With r2SCAN, we obtain for monoclinic magnesium beryllium sulfide (MgBeS4) (space group P21/c) a magnetic moment of 0.00 μ_B/atom.

Calculations on FrAlSiO4 (space group F-43m) with HSE06 yield a volume per atom of 16.9 Å³/atom.